First-principles data

Calculations on CuCrP2Se6 in C2, monoclinic with r2SCAN+rVV10 yield a density of 4.88 g/cm³, an energy above competing phases of -18 meV/atom and a cohesive energy of 3.45 eV/atom.

Calculations on Gd4Rh7Pb6 in Im-3m, cubic with DFT (r2SCAN) yield a density of 12.15 g/cm³, an energy above competing phases of -8 meV/atom, a cohesive energy of 4.74 eV/atom and a states at Fermi level of 0.50 per eV per atom.

With DFT (r2SCAN), we obtain for cubic antiperovskite Rb3OBr a density of 3.56 g/cm³, an energy above competing phases of 19 meV/atom and a cohesive energy of 2.71 eV/atom.

With r2SCAN+rVV10, we obtain for C5H2NCl5 in P1, triclinic a density of 1.84 g/cm³, an energy above competing phases of 208 meV/atom and a cohesive energy of 4.29 eV/atom.

With DFT (r2SCAN), we obtain for Li7Ag2Bi3 in Imm2, orthorhombic a density of 6.40 g/cm³, an energy above competing phases of 23 meV/atom and a cohesive energy of 2.44 eV/atom.

In experiments on CaO2 (I4/mmm), the density is 3.23 g/cm³. With DFT (r2SCAN), we obtain for CaO2 in Cmce, orthorhombic a density of 3.18 g/cm³ and a cohesive energy of 4.72 eV/atom.

With DFT (r2SCAN), we obtain for Fe2In3Ga3S12 in P63 a density of 3.92 g/cm³, an energy above competing phases of 74 meV/atom, a cohesive energy of 3.68 eV/atom and a states at Fermi level of 0.02 per eV per atom.

With DFT (r2SCAN), we obtain for LiScSiO4 in Pmn2_1, orthorhombic a density of 3.02 g/cm³, an energy above competing phases of 236 meV/atom and a cohesive energy of 6.08 eV/atom.

Experimentally, MnB4 (C2/m) has a density of 4.45 g/cm³ (X-ray density). Calculations on MnB4 in P21/c (no spin) with DFT (r2SCAN) yield a density of 4.56 g/cm³, a cohesive energy of 5.82 eV/atom and a states at Fermi level of 0.02 per eV per atom.

Calculations on Nd4N2S3 in Pnnm, orthorhombic with DFT (PBE) yield a density of 5.70 g/cm³ and an energy above competing phases of 13 meV/atom.

Calculations on Rb2KYBr6 in P2_1/c, monoclinic with r2SCAN+rVV10 yield a density of 3.54 g/cm³, an energy above competing phases of 9 meV/atom and a cohesive energy of 3.67 eV/atom.

Calculations on ScZrMn4 in P-3m1, trigonal with DFT (r2SCAN) yield a density of 5.85 g/cm³, an energy above competing phases of 3 meV/atom, a cohesive energy of 3.92 eV/atom and a states at Fermi level of 0.54 per eV per atom.

With optB86b-vdW, we obtain for LiHCl2 in Pnnm a density of 2.01 g/cm³.

Calculations on Cs7Au5O2 in Immm, orthorhombic with r2SCAN+rVV10 yield a density of 6.77 g/cm³, an energy above competing phases of 10 meV/atom and a cohesive energy of 2.85 eV/atom.

Calculations on Zr5SnSb3 in Cmcm with r2SCAN+rVV10 yield a density of 7.87 g/cm³, an energy above competing phases of -1 meV/atom, a cohesive energy of 5.43 eV/atom and a states at Fermi level of 0.59 per eV per atom.

Calculations on Mn2VF6 in C2/m, monoclinic with r2SCAN+U yield a density of 4.24 g/cm³ and an energy above competing phases of 23 meV/atom.

Calculations on Sc3Os3Cu2Be in Imma, orthorhombic with DFT (r2SCAN) yield a density of 10.22 g/cm³, a cohesive energy of 5.71 eV/atom and a states at Fermi level of 0.564 per eV per atom.

Calculations on HfZr2TaTe2 in P4mm, tetragonal with r2SCAN+rVV10 yield a density of 9.21 g/cm³, an energy above competing phases of 134 meV/atom, a cohesive energy of 5.92 eV/atom and a states at Fermi level of 0.64 per eV per atom.

Calculations on Na4PdO3 in P-1 with DFT (r2SCAN) yield a density of 3.57 g/cm³ and an energy above competing phases of 63 meV/atom.

Calculations on BaGdTh2As4 in R-3m, rhombohedral with r2SCAN+rVV10 yield a density of 7.67 g/cm³, an energy above competing phases of 6 meV/atom, a cohesive energy of 5.57 eV/atom and a states at Fermi level of 0.26 per eV per atom.

With r2SCAN+rVV10, we obtain for RbAgO2 in Pmmm a density of 5.58 g/cm³, an energy above competing phases of -28 meV/atom and a cohesive energy of 3.21 eV/atom.

Experiment gives SiF4 (I-43m) a density of 2.18 g/cm³. With r2SCAN+rVV10, we obtain for SiF4 in I-43m, cubic a density of 2.40 g/cm³, an energy above competing phases of -3327 meV/atom and a cohesive energy of 5.07 eV/atom.

Calculations on TlLuMg3S5 in P2_1/m, monoclinic with r2SCAN+rVV10 yield a density of 5.00 g/cm³, an energy above competing phases of 33 meV/atom and a cohesive energy of 4.44 eV/atom.

Calculations on EuNi2Si2 in I4/mmm with DFT (r2SCAN) yield a density of 6.95 g/cm³, a cohesive energy of 4.85 eV/atom and a states at Fermi level of 0.87 per eV per atom.